{"compound": "NH adsorbed on the clean RuAl(110) surface", "system": "coverage 1.00 per nm², intact", "method": "rev-vdW-DF2", "length of the shortest adsorbate-to-surface N-Ru bond [Å]": 2.03}
{"compound": "R-type MoSe2 homobilayer with AbA AbA stacking", "system": "at +4% biaxial strain, sites lettered from the bottom, anions in capitals", "method": "optB86b-vdW", "remark": "not checked against measurements; sensitive to the choice of valence shells", "energy relative to AbA BcB stacking [meV per unit cell]": 88.74, "distance from the top atomic plane of the lower layer to the bottom atomic plane of the upper layer [Å]": 3.781}
{"compound": "fluorosilicate glass (SiOF) with 7 atomic percent fluorine (model composition Si36F8O68)", "system": "one NO molecule, at one cell's bottleneck, in a ring of 9 Si and 9 O atoms, centred 1.58 Å from the nearest atom of the undisturbed glass, closest contact N to F 2.38 Å", "method": "r2SCAN+rVV10", "remark": "the glass is a bond-switching model; the search can miss sites where the gas takes an electron or reacts; a lower path may be missing", "site-to-site jump distance across the barrier [Å]": 1.4, "maximum host-atom displacement between the endpoints of the migration step [Å]": 0.8, "single-hop migration barrier from the shallower site (coarser settings) [eV]": 0.05, "single-hop migration barrier from the deeper site (coarser settings) [eV]": 0.06}
{"compound": "extra hydrogen atom in an interstitial position near the boundary between HfO2 (amorphous) and MoS2 (monolayer)", "system": "5.9 Å into the amorphous HfO2 from interface 2, bonded to 1 O at charge +1, bonded to 2 Hf at charge -1", "method": "HSE06+D3(BJ)", "remark": "one site in one model", "total spin moment in charge state -1 [Bohr magnetons]": 0.00, "length of the shortest bond formed by the H atom, with Hf, charge state -1 [Å]": 1.931, "Q(H) from IAO analysis, charge state -1 [e]": -0.27}
{"compound": "H + Cd system (two neutral atoms in free space)", "system": "lowest electronic state found, spin-unrestricted", "method": "scalar-relativistic r2SCAN", "number of unpaired electrons (nα − nβ) at r = 0.05 Å": 1, "number of unpaired electrons (nα − nβ) at r = 0.07 Å": 1, "number of unpaired electrons (nα − nβ) at r = 0.1 Å": 1, "number of unpaired electrons (nα − nβ) at r = 0.125 Å": 1, "number of unpaired electrons (nα − nβ) at r = 0.15 Å": 1, "number of unpaired electrons (nα − nβ) at r = 0.2 Å": 1}
{"compound": "planar-constrained hexagonal h-Al0.75Sc0.25N doped with Hf on 6.25% of cation sites and charge-balanced by 2.08% cation vacancies", "system": "stress-free, one quasi-random Al32Sc12Hf3N48 cell", "method": "LDA", "remark": "not checked against measurements", "relative energy with respect to the wurtzite phase [meV per formula unit]": 41.4}
{"compound": "CH3C(O)C(CH)CH2 adsorbed on Ru(10-11)", "method": "rev-vdW-DF2", "q_Bader(ads) [e]": -1.03, "ΔWF on adsorption, 0.93 nm² per adsorbate [eV]": -0.57, "maximum harmonic vibrational wavenumber of the adsorbate [cm⁻¹]": 3065}
{"compound": "gas-phase ion-pair formation e⁻ + EtPO3H2 → CH3CH2PO2OH⁺ (rearranged) + H⁻ + e⁻", "system": "parent molecule: ethylphosphonic acid", "method": "CCSD(T)//ωB97X-D3(BJ)", "remark": "not checked against measurements", "thermochemical threshold Eth(0 K) [eV]": 11.54}
{"compound": "zirconium", "space_group": "P63/mmc", "system": "Li substituting for Zr at the I2 intrinsic stacking fault on (0001)", "method": "r2SCAN", "remark": "not checked against measurements", "segregation energy at the site closest to the fault plane (negative = bound) [eV]": 0.018, "E_seg at the most stable site near the fault, negative for binding [eV]": -0.094}
{"compound": "low-density non-crystalline InGaZnO4 (mass density 5.24 g/cm³)", "system": "In atom (with a share of the trapped electrons; neighbours O at 2.06, 2.11 and 2.13 Å; nearest metal In at 2.86 Å; 5.0 Å from the defect) at interstitial H (charge -1; as a hydroxyl; nearest metals Zn at 2.4 Å, In at 2.6 Å, In at 3.0 Å, Ga at 3.2 Å and Ga at 3.2 Å)", "method": "LAK ΔSCF on r2SCAN geometries", "remark": "not checked against measurements; a learned potential made the glass; metals trap two of the electrons, and in HSE06 such forms are almost never as stable as charge +1; includes a lasting rearrangement of the glass; without the cell's charged background, about 0.2 eV higher per unit of positive charge", "In 3d core-level binding energy shift relative to the In average in the defect-free film [eV]": -0.07}
{"compound": "the gas-phase ion-pair formation e⁻ + Ir(CO)(PF3) → Ir(PF3)⁻ + CO⁺ + e⁻", "method": "r2SCAN-D4//ωB97X-D3(BJ)", "remark": "not checked against measurements; includes a large, rough spin-orbit shift; a ground state's spin is unsure", "thermochemical threshold Eth(0 K) [eV]": 14.85}
{"compound": "gas-phase reaction Si(CH3)3(NHSi(CH3)3) + Si(OH)2(OSiH3)2 → Si(CH3)3(OSi(OH)(OSiH3)2) + Si(CH3)3(NH2)", "system": "second reactant: a molecular model of a geminal silanol; surface modeled: silica", "method": "ωB97M-V//ωB97X-D3(BJ)", "remark": "not checked against measurements", "ΔH‡(298 K) relative to separated reactants on the singlet surface [kJ/mol]": 51.8}
{"compound": "silicon", "system": "Fe_i-Ga_Si, charge 0, spin 3/2, about C3v symmetry, nucleus: Fe with 9 Si at 2.44 to 2.80 Å and 1 Ga at 2.49 Å, part of the defect and with the most spin", "method": "PBEsol on HSE06 geometries", "remark": "transition-metal guests' couplings missed their lab check; the orbital term is left out, and may be large", "isotropic ⁵⁷Fe hyperfine coupling constant A_iso [MHz]": -11.5, "axial component T of the ⁵⁷Fe hyperfine tensor (A∥ = a_iso + 2T) [MHz]": 2.23}
{"compound": "gas-phase reaction AlMe2(OiPr) + HF → AlMeF(OiPr) + CH4", "method": "PBE0-D3(BJ)", "remark": "not checked against measurements; the reactants first form a complex; the barrier from the reactants' complex may be much higher", "HTS − ΣH(separated reactants) at 298 K, one step [kJ/mol]": -24.7, "activation entropy ΔS‡ at 298 K and 1 bar, elementary step, referenced to the isolated reactants [J/(mol K)]": -148}
{"compound": "clean InP(110) surface", "system": "reaction H2O(g) → OH* + H* (dissociative adsorption; OH goes to the In atom and H to the P atom) at two top atoms that surface each other across a trough (bare In and bare P), 1.47 nm² cell", "method": "r2SCAN+rVV10", "remark": "charges from the smooth valence density", "net Bader charge of the reacting In at the TS [e]": 1.11, "net Bader charge of the reacting P at the TS [e]": -0.65, "net Bader charge of the reacting O at the TS [e]": -1.26, "net Bader charge of the reacting H at the TS [e]": 0.13}
{"compound": "the gas-phase dissociative ionization e⁻ + HfCp2H2 → HfCp2H⁺ + H + 2 e⁻", "method": "B2GP-PLYP-D3(BJ)//ωB97X-D3(BJ)", "remark": "not checked against measurements", "thermochemical threshold Eth(0 K) [eV]": 8.74}